Simulation summary

With MACE-MPA-0 (machine-learned potential), we obtain for MgZrS3 (P1) a shear modulus (Hill average) of 20.34 GPa, a Young's modulus (Hill average) of 45.12 GPa, a Poisson's ratio (Hill average) of 0.109, a longitudinal speed of sound in a polycrystal of 3.849 km/s, a transverse speed of sound in a polycrystal of 2.549 km/s and an elastic Debye temperature of 294.3 K.

Calculations on GaBAsSb (Pmm2) with DFT (LDA) yield a shear modulus (Hill average) of 55.62 GPa and a Young's modulus (Hill average) of 137.1 GPa.